DFT results

BaCo3O4 (space group Cmmm)
functional: AM05
density of states N(E) averaged over approximately E_F ± 0.2 eV: 0.975 states/eV per atom
degree of spin polarisation around E_F: -79.88 %
maximum local spin moment: 1.490 μB

trigonal SnMg₂Rh₂ (space group P-3m1, no. 164)
functional: r2SCAN+SOC
density of states N(E) averaged over approximately E_F ± 0.2 eV: 0.424 states/eV per atom

Ti3Ni4 (space group I4/mmm)
functional: r2SCAN+rVV10
density of states N(E) averaged over approximately E_F ± 0.2 eV: 1.011 states/eV per atom

orthorhombic Nb₃B₄ (space group Immm, no. 71), under biaxial strain of +2% in the (100) plane
functional: optB88-vdW
density of states N(E) averaged over approximately E_F ± 0.2 eV: 0.314 states/eV per atom